Calculated properties

compound  case  method  remark  result
Si(100)-(2×1), with one H on each dimer atom, after replacing 3.4 H per nm² by Br  1.18 nm² cell  HSE06//r2SCAN+rVV10  r2SCAN+rVV10 missed its lab check on level shifts  vacuum-referenced valence-band maximum (VBM) of the slab -6.14 eV; conduction band minimum of the slab relative to vacuum -4.31 eV
OH-terminated amorphous SiO2 (4.1 OH nm⁻²)  etch step (*O)Si(OH)3 + HCOOH(g) → *OH + Si(OCHO)(OH)3(g) (HCOOH breaking the last Si-O back bond; once the site has reacted with 2 H2O), at the Si that starts bonded to O at 1.61, O at 1.61, O at 1.63 and O at 1.65 Å, whose 1.63 Å bond breaks, 1.45 nm² cell  r2SCAN+rVV10  one patch of a glass that a learned potential made; one site of one small amorphous model; the surface is metastable, as it has a lower form  slab HOMO energy vs. vacuum after reaction, with any gas-phase product removed -7.99 eV; lowest unoccupied orbital energy ε_LUMO of the slab relative to E_vac (post-step, any volatile product removed) -1.53 eV; dipole moment change Δμ_z per cell (z pointing out of the surface, after minus before the step, any volatile product removed) 0.16 e Å
fluorinated monoclinic HfO2(001), with 7.6 bridging F per nm², after replacing 5.7 O per nm² by 2 F each  1.05 nm² cell  r2SCAN+rVV10  the starting surface has a lower form  vacuum-referenced valence-band maximum (VBM) of the slab -9.27 eV; conduction band minimum of the slab relative to vacuum -4.54 eV
a-Si3N4 (NH2 areal density = 4.3 nm⁻², NH areal density = 4.3 nm⁻²)  etch step (*N)3SiF + HF(g) → (*N)2SiF2 + *NH (HF breaking the Si-N back bond, with a neighbouring group of the surface as the proton's relay), at the Si that starts bonded to F at 1.61, N at 1.74, N at 1.74 and N at 1.75 Å, whose 1.74 Å bond breaks, 1.16 nm² cell  r2SCAN+rVV10  one patch of a glass that a learned potential made; one site of one small amorphous model; the surface is metastable, as it has a lower form  pre-reaction highest occupied energy level of the slab with respect to vacuum -4.72 eV; LUMO level of the slab before the etch step (E_vac = 0) -0.86 eV
amorphous Al2O3 with an areal fluorine density of 7.2 atoms/nm²  etch step *AlF2 + *O + HF(g) + HF(g) → *AlF2-F + *O-H + HF(g) (HF splitting its H-F bond over AlF2 and O, with a second HF as the proton's relay), at a site with one Al that starts bonded to F at 1.65, F at 1.72, O at 1.79 and O at 1.82 Å, 1.11 nm² cell  r2SCAN+rVV10  one patch of a glass that a learned potential made; one site of one small amorphous model; the product has a lower form; the surface is metastable, as it has a lower form  slab HOMO energy vs. vacuum after reaction, with any gas-phase product removed -8.14 eV; lowest unoccupied orbital energy ε_LUMO of the slab relative to E_vac (post-step, any volatile product removed) -4.06 eV; dipole moment change Δμ_z per cell (z pointing out of the surface, after minus before the step, any volatile product removed) -0.08 e Å
amorphous InGaZnO4 with 6.9 OH per nm²  inhibitor layer of aniline (bound by aniline + OH* → C6H6N* + H2O), 1.16 nm² cell, 0.9 molecules per nm²  r2SCAN+rVV10  one patch of a glass that a learned potential made; sensitive to the site; the slab has a lower form  slab E_HOMO (vacuum level = 0) -5.26 eV; conduction band minimum of the slab relative to vacuum -3.88 eV
amorphous MoO3 with 4.1 OH/nm² (model of the native oxide on Mo)  inhibitor layer of butanal (bound by butanal → C4H8O*), 1.46 nm² cell, 0.7 molecules per nm²  r2SCAN+rVV10  one patch of a glass that a learned potential made; some protons have moved; this layer may not form  slab E_HOMO (vacuum level = 0) -7.79 eV; conduction band minimum of the slab relative to vacuum -5.54 eV
H-covered AlN(0001)  neutral Ga atom on Al's site, H on three top atoms in four, 1.00 nm² cell  r2SCAN+rVV10  its k-points omit Γ, so the gap may be too wide  highest occupied level of the slab (with Ga in the third atomic layer, relative to vacuum) -8.15 eV; lowest unoccupied level of the slab (with Ga in the third atomic layer, relative to vacuum) -4.11 eV; highest occupied level of the slab (with Ga in the fifth atomic layer, relative to vacuum) -8.14 eV; lowest unoccupied level of the slab (with Ga in the fifth atomic layer, relative to vacuum) -4.13 eV
4H-SiC(0001), with one H on each top Si atom  reaction Si-H* + Si2Cl6 → Si-Si(SiCl3)Cl2* + HCl (ligand exchange on a hydrogen-ended surface; SiCl3 = trichlorosilyl), 0.98 nm² cell  r2SCAN+rVV10  on the hexagonally stacked one of this polytype's two terraces  vacuum-aligned highest occupied eigenvalue of the initial slab -6.13 eV; vacuum-aligned lowest empty level of the slab before the surface reaction -3.29 eV; change in outward dipole moment per cell from the initial surface to the transition state -0.39 e Å; Hirshfeld partial charge of the reacting H at the TS -0.02 e
clean p(2×2)-reconstructed Ge(100) surface with asymmetric (buckled) dimers after uptake of 12.5 Br atoms/nm²  1.28 nm² cell  r2SCAN+rVV10  a rebuilt layer, which a real surface needn't reach; this method missed its lab check on level shifts  vacuum-referenced valence-band maximum (VBM) of the slab -6.39 eV; conduction band minimum of the slab relative to vacuum -5.11 eV
Si0.5Ge0.5(100)-(2×1), with one H on each dimer atom  etch step (*Ge)2(*SiH)GeH + OH(g) → (*Ge)2(*SiH)Ge• + H2O(g) (OH• taking H), 1.22 nm² cell  r2SCAN+rVV10  its k-points omit Γ, so the gap may be too wide; one random arrangement of the alloy  pre-reaction highest occupied energy level of the slab with respect to vacuum -5.06 eV; LUMO level of the slab before the etch step (E_vac = 0) -3.38 eV
Cu2O(100) surface bearing 5.6 bridging OH groups per nm², representing the native oxide of copper  inhibitor layer of (dimethylamino)trimethylsilane (bound by SiMe3(NMe2) + H* → SiC3H9* + C2H7N), 1.43 nm² cell, 0.7 molecules per nm²  r2SCAN+rVV10  -  slab E_HOMO (vacuum level = 0) -4.04 eV; conduction band minimum of the slab relative to vacuum -2.88 eV